Q: What does PBE0-D3(BJ)//ωB97X-D3(BJ) give for the dissociative (e,2e) reaction of gas-phase SnF4(C2H4) leading to neutral SnF3(C2H4) and the F⁺ ion (remark: not checked against measurements)?
A: The thermochemical threshold energy at 0 K is 21.70 eV.

Q: What does HSE06 (partly with r2SCAN force constants) + T-matrix and Boltzmann transport give for Ga on Al's site in zinc-blende AlAs (space group F-43m) (neutral, 1e20 defects/cm³) (remark: the same calculation in r2SCAN missed its lab check)?
A: The mean phonon-defect scattering rate from the force-constant change alone (0.5 THz) is 0.00011 ns⁻¹, the mean phonon-defect scattering rate from the force-constant change alone (1 THz) is 0.0023 ns⁻¹, the mean phonon-defect scattering rate from the force-constant change alone (1.5 THz) is 0.016 ns⁻¹, the mean phonon-defect scattering rate from the force-constant change alone (2 THz) is 0.076 ns⁻¹, the mean phonon-defect scattering rate from the force-constant change alone (3 THz) is 1.4 ns⁻¹ and the mean phonon-defect scattering rate from the force-constant change alone (4 THz) is 0.74 ns⁻¹.